Simulation summary

According to r2SCAN on HSE06 geometries, Be on C's site next to a vacancy of C in C (Fd-3m) (charge -1, spin 1/2, about Cs symmetry, nucleus: C with 4 C at 1.51 to 1.55 Å, 1.51 Å from the atom with the most spin) (remark: in a test radical the isotropic part was over 25% off the all-electron value) has an isotropic ¹³C hyperfine coupling a of -17.9 MHz and an axial ¹³C hyperfine coupling b (A∥ = a + 2b) of 1.04 MHz.
According to DD-PBE0 on HSE06 geometries, Au on the Si site in 3C-silicon carbide (F$\bar{4}$3m, cubic) (3C polytype, charge +2, spin 1/2, about C3v symmetry, nucleus: C with 4 Si at 1.87 to 1.89 Å, 2.93 Å from the atom with the most spin, mean of 3 alike) has an isotropic ¹³C hyperfine coupling a of 10.1 MHz, an axial ¹³C hyperfine coupling b (A∥ = a + 2b) of 4.17 MHz and a net spin on the atom (in its Voronoi cell) of 0.037 electrons.